First-principles data

Q: What does harmonic transition-state theory on r2SCAN+rVV10//rev-vdW-DF2 give for the reaction MoH2Cp2* + O* → MoH2(Cp)* + cyclo[CH(O)CHCHCHCH]* on Mo(321) (remark: the same calculation in rev-vdW-DF2 missed its lab check on barriers; only an estimate, as no saddle converged)?
A: The base-10 logarithm of the per-site forward rate constant in s⁻¹ at 200 °C and unit coverages is -13.5, the base-10 logarithm of the per-site forward rate constant in s⁻¹ at 300 °C and unit coverages is -8.9, the base-10 logarithm of the per-site forward rate constant in s⁻¹ at 400 °C and unit coverages is -5.6 and the log10 k_b (s⁻¹ per site, unit coverages) at 300 °C is -6.2.